Computed values

| Crystal | Symmetry | System | Theory | Result |
|---|---|---|---|---|
| MnFeCo3PtNi2 | P2/m, monoclinic | +3.6% isotropic strain within the (001) plane | PBEsol | longest distance from Fe to its first shell of neighbours 2.623 Å; strain normal to the (001) plane -2.094 % |
| FeNb2S6 | Cm, monoclinic | +0.8% [010] uniaxial strain | HSE06+D3 | longest distance from Fe to its first shell of neighbours 2.306 Å; mean transverse strain -0.204 % |